Simulation summary

Within GW (G₀W₀@PBE), TiO2 in P42/nmc is found to have a computed minimum vertical band gap of 3.908 eV. As measured, TiO2 (anatase, I41/amd) has a smallest direct gap of 3.5 eV.